At the transition-state theory on PBEsol with r²SCAN+rVV10's prefactor level, a single Ag adatom on Au(111) (remark: the same calculation in r2SCAN+rVV10 missed its lab check on barriers) shows a hopping rate per path in the easiest direction at 25 °C of 3.2e+10 s⁻¹ and a hopping rate per path in the easiest direction at 100 °C of 7e+10 s⁻¹.
According to transition-state theory on PBEsol, an individual Ni atom on the (100) surface of Mo (remark: the same calculation in r2SCAN+rVV10 missed its lab check on barriers) has a hopping rate per path in the easiest direction at 25 °C of 1.8e-06 s⁻¹, a hopping rate per path in the easiest direction at 100 °C of 0.0087 s⁻¹, a hopping rate per path in the easiest direction at 250 °C of 140 s⁻¹ and a hopping rate per path in the easiest direction at 400 °C of 29000 s⁻¹.
At the transition-state theory on PBEsol level, an individual Bi atom on the (111) surface of Pd (remark: the same calculation in r2SCAN+rVV10 missed its lab check on barriers) shows a hopping rate per path in the easiest direction at 25 °C of 1.5e+10 s⁻¹ and a hopping rate per path in the easiest direction at 100 °C of 3.7e+10 s⁻¹.
According to transition-state theory on RPBE with PBEsol's prefactor, an isolated Pt adatom on Rh(111) under 1.5% biaxial tensile strain (remark: not checked against measurements) has a hopping rate per path in the easiest direction at 25 °C of 2.4e+09 s⁻¹, a hopping rate per path in the easiest direction at 100 °C of 8.5e+09 s⁻¹ and a hopping rate per path in the easiest direction at 250 °C of 3.7e+10 s⁻¹.
At the transition-state theory on RPBE level, an individual Si atom on the (111) surface of Al (remark: the same calculation in r2SCAN+rVV10 missed its lab check on barriers; the prefactor is assumed, and may be tenfold off; only a scale, as the barrier is under 3 kT) shows a hopping rate per path in the easiest direction at 25 °C of 7.3e+11 s⁻¹, a hopping rate per path in the easiest direction at 100 °C of 1.4e+12 s⁻¹, a hopping rate per path in the easiest direction at 250 °C of 3.2e+12 s⁻¹ and a hopping rate per path in the easiest direction at 400 °C of 5.4e+12 s⁻¹.
According to transition-state theory on rev-vdW-DF2 with r²SCAN+rVV10's prefactor, a single Nb adatom supported on a MoSe2 monolayer sheet (remark: the same calculation in r2SCAN+rVV10 missed its lab check on barriers; a closer site of lower spin may have been missed) has a hopping rate per path in the easiest direction at 25 °C of 57 s⁻¹, a hopping rate per path in the easiest direction at 100 °C of 9600 s⁻¹, a hopping rate per path in the easiest direction at 250 °C of 3.3e+06 s⁻¹ and a hopping rate per path in the easiest direction at 400 °C of 8.5e+07 s⁻¹.
At the transition-state theory on PBEsol with r²SCAN+rVV10's prefactor level, one Cr atom adsorbed on Si(111) with each topmost Si atom capped by a single Cl (remark: the same calculation in r2SCAN+rVV10 missed its lab check on barriers; the adatom is metastable, as it's lower once it enters or rearranges the surface) shows a hopping rate per path in the easiest direction at 25 °C of 6.5e+09 s⁻¹, a hopping rate per path in the easiest direction at 100 °C of 2.4e+10 s⁻¹ and a hopping rate per path in the easiest direction at 250 °C of 1e+11 s⁻¹.
At the transition-state theory on r²SCAN+rVV10 level, an individual Fe atom on the (100) surface of Ag (remark: this method missed its lab check on barriers) shows a hopping rate per path in the easiest direction at 25 °C of 220 s⁻¹, a hopping rate per path in the easiest direction at 100 °C of 25000 s⁻¹, a hopping rate per path in the easiest direction at 250 °C of 5.7e+06 s⁻¹ and a hopping rate per path in the easiest direction at 400 °C of 1.2e+08 s⁻¹.
At the transition-state theory on rev-vdW-DF2 with r²SCAN+rVV10's prefactor level, a single Co adatom on monolayer h-BN under 1.5% of biaxial tension (remark: the same calculation in r2SCAN+rVV10 missed its lab check on barriers; a closer site of lower spin may have been missed) shows a hopping rate per path in the easiest direction at 25 °C of 2.6e+10 s⁻¹ and a hopping rate per path in the easiest direction at 100 °C of 7e+10 s⁻¹.
According to transition-state theory on r²SCAN+rVV10, an isolated Ni adatom on a 1T-HfSe2 monolayer (remark: this method missed its lab check on barriers) has a hopping rate per path in the easiest direction at 25 °C of 0.00017 s⁻¹, a hopping rate per path in the easiest direction at 100 °C of 0.33 s⁻¹, a hopping rate per path in the easiest direction at 250 °C of 1800 s⁻¹ and a hopping rate per path in the easiest direction at 400 °C of 210000 s⁻¹.
At the transition-state theory on RPBE with r²SCAN+rVV10's prefactor level, a single Ta atom adsorbed on clean TaC(100) (remark: the same calculation in r2SCAN+rVV10 missed its lab check on barriers) shows a hopping rate per path in the easiest direction at 25 °C of 320000 s⁻¹, a hopping rate per path in the easiest direction at 100 °C of 8.7e+06 s⁻¹, a hopping rate per path in the easiest direction at 250 °C of 3.7e+08 s⁻¹ and a hopping rate per path in the easiest direction at 400 °C of 3e+09 s⁻¹.
According to transition-state theory on r²SCAN+rVV10 with PBEsol's prefactor, an isolated Mn adatom on Pt(111) under 1.5% biaxial tensile strain (remark: not checked against measurements; the slab's magnetism may be an artefact; only a scale, as the barrier is under 3 kT) has a hopping rate per path in the easiest direction at 400 °C of 2e+11 s⁻¹.